First-principles data

Calculations on the reaction Ru(PF3)* → Ru* + PF3* on Ru(0001) precovered with 5.9 CO per nm² (surface cell area 1.02 nm²) with rev-vdW-DF2 (remark: this method missed its lab check on clean surfaces' barriers) yield an activation barrier from the adsorbed reactant of 0.31 eV and a reverse activation barrier from the separately adsorbed products of 0.36 eV.
With RPBE//rev-vdW-DF2, we obtain for the reaction Cu(CH3C(O)CHC(CH2)O)* → Cu* + CH3C(O)CHC(CH2)O* on Al-terminated θ-CuAl2(001) an activation barrier from the adsorbed reactant of 0.16 eV.